## monoclinic AgCNS, shear strain of +4.5% between the [100] and [010] directions
DFT (r2SCAN) results
average nearest-neighbor distance: 1.525 angstrom
d_min(Ag–first shell): 2.109 angstrom
distance from Ag to its farthest first-shell neighbor: 2.135 angstrom

## NbAl8 [I4/mmm]
optB86b-vdW results
density of states N(E) averaged over approximately E_F ± 0.2 eV: 0.597 states/eV per atom

## Nb3Ru [Pm-3n]
AM05 results
density of states N(E) averaged over approximately E_F ± 0.2 eV: 0.725 states/eV per atom

## La3ScPt4 [P4/mmm], on the lattice of Ca3ScPt4
SevenNet-0 (machine-learned potential) results
stiffness matrix element C44: 28.85 GPa
Poisson's ratio (Voigt–Reuss–Hill average): 0.448
longitudinal sound velocity v_l (polycrystalline): 3.513 km s⁻¹
v_t (polycrystal): 1.078 km s⁻¹
Debye temperature from elastic constants: 133.3 K

## Ni6In [R-3]
HSEsol results
calculated VBM–CBM gap: 0.0 eV

## MoSeTe [Cm], -1.5% biaxial strain in the (100) plane
rev-vdW-DF2 results
remark: doubtful
m_e*: 0.50 m0

## orthorhombic Mo2C
hybrid DFT (HSE06) results
density of states N(E) averaged over approximately E_F ± 0.4 eV: 0.425 states/eV per atom

## In3PtAu2 [P4/mmm], at the lattice parameters of Mg3PtAu2
hybrid DFT (HSE06) results
calculated VBM–CBM gap: 0.0 eV

## IrSi2 [Fm-3m]
MACE-MPA-0 (machine-learned potential) results
Hill-averaged shear modulus G_H: 31.08 GPa
Young's modulus (Voigt–Reuss–Hill average): 88.39 GPa
stiffness matrix element C11: 219.3 GPa
stiffness matrix element C12: 174.0 GPa
stiffness matrix element C44: 38.40 GPa
Poisson's ratio (Voigt–Reuss–Hill average): 0.422

## CrMn2Pd [Fm-3m]
hybrid DFT (HSE06) results
remark: doubtful: it includes the strain energy of another functional's geometry
E_form: -0.2 eV per atom

## WTa2S2Se4 [Cm]
r2SCAN+D3(BJ) results
⟨d_NN⟩ (Ta site, 6-fold coordination): 2.539 angstrom

## SrCaZnP2 [Cmc21]
DFT (PBEsol) results
remark: without LO-TO splitting
maximum zone-center phonon frequency (no LO-TO splitting): 296 cm⁻¹

## Li2AgSb [Amm2]
DFT (r2SCAN) results
density of states N(E) averaged over approximately E_F ± 0.2 eV: 0.216 states/eV per atom
average electron speed at the Fermi level: 3.394 10⁵ m/s

## PdAg2Cu3Sn6 [P3m1], +2% uniaxial deformation along [0001]
PET-OMAD-S (machine-learned potential) results
E_strain: 2.306 meV/atom
uniaxial stress (+ tensile, − compressive): 1.804 GPa

## CaPbAl2O5 [Cm]
DFT (r2SCAN) results
strong optical absorption onset E_onset at 10 μm⁻¹: 3.365 eV
reflectivity at 589 nm: 14.19 %
real part of the complex refractive index at 589 nm: 2.208
extinction coefficient at 589 nm: 0.000
real part of the complex refractive index at 193 nm: 2.185
extinction coefficient at 193 nm: 1.029

## MoC [F-43m]
RPA@r2SCAN results
E_form: 0.5 eV per atom
expt.: MoC (phase not stated): formation enthalpy = -2 kcal/mol (298 K)